[PBEsol] RuCo4Cu4 [I4/mmm, tetragonal]: cell volume per atom = 11 Å³/atom
[PBEsol] NaLiZnO2 [P3m1], -3.6% uniaxial strain along [0001], other dimensions held: hole eff. mass (directional harmonic avg.) = 1.029 m_e, strain energy per atom = 6.252 meV atom⁻¹, uniaxial stress (tension positive) = -4.853 GPa
[PET-MAD-S 1.6 (machine-learned potential)] cesium tin(IV) chloride (Cs2SnCl6) [I4/mmm, tetragonal], started as P21/c: ΔE (vs. Fm-3m phase) = 0.02 meV atom⁻¹
[r2SCAN] BaCu2O2 [I4_1/amd, tetragonal], +3% biaxial strain in the (001) plane, other dimensions held: average nearest-neighbor distance = 2.008 Å, longest Ba bond length in the first coordination shell = 2.952 Å
[PBEsol] Zn2Al3 [P-3m1, trigonal], on the lattice of Au2Al3 (remark: doubtful): near-Fermi-level density of states (DOS, window half-width ≈ 0.2 eV) = 0.444 states/eV per atom
[HSE06] ordered PbS0.25Te0.75 [P4/mmm, tetragonal], +2% uniaxial strain along [001]: theoretical band gap = 0.6 eV
[MS-PBEl] Ge9Si2C [P3m1, trigonal]: theoretical band gap = 0.0 eV
[HSE06] FeGe2F6 [P-1], -2% biaxial strain in the (001) plane: maximum spin magnetic moment on a single atom = 3.739 μB
[HSE06] MgHg2ZnTe4 [Pmm2]: cell volume per atom = 33 Å³/atom
[PBEsol+DMFT] V3Fe [Pm-3n, cubic]: maximum PM-phase persistent d-shell moment = 0.178 μB, largest instantaneous d-shell magnetic moment = 1.861 μB, quasiparticle mass renormalisation = 1.288
[DD-PBE0] 1T-platinum disulfide, +2.25% shear strain between [1-100] and [0001]: theoretical band gap = 1.0 eV [expt.: unstrained PtS2 (P-3m1): band gap = 0.95 eV]
[PBEsol] Ni3Mn3Ga2 [Pmmm, orthorhombic] (remark: not the ground state): polycrystalline longitudinal sound velocity = 5.379 km s⁻¹, transverse acoustic velocity vT in polycrystalline form = 2.780 km s⁻¹, Debye temperature from elastic constants = 407.3 K